Zn_Si near the a-SiO2/a-InGaZnO4 interface, 5.3 Å into the amorphous SiO2 from interface 1, at a site bonded to 4 O | HISS (remark: one site in one model; a metastable level in HSE06; the same calculation in HSE06 missed its lab check) | transition level above valence band of amorphous InGaZnO4 (-1/-2): 2.90 eV
Si_Al with added H near the a-Al2O3/a-InGaZnO4 interface, 0.9 Å into the amorphous Al2O3 from interface 1 | HISS (remark: one site in one model; one charge is only metastable; the passivant doesn't stay bonded at the defect; the same calculation in HSE06 missed its lab check) | transition level above valence band of amorphous InGaZnO4 (+2/+1): 6.42 eV | transition level above valence band of amorphous InGaZnO4 (+2/0): 4.22 eV
O interstitial near the amorphous HfO2/amorphous InGaZnO4 interface, 5.9 Å into the amorphous InGaZnO4 from interface 2, bonded to 1 In + 1 O + 1 Zn at charge 0, bonded to 1 Ga + 1 In + 1 Zn at charge -2 | HISS (remark: one site in one model; a metastable level in HSE06; the glass itself may hold the carrier; its depth differs with its charge; the same calculation in HSE06 missed its lab check) | transition level above valence band of amorphous InGaZnO4 (0/-1): 3.13 eV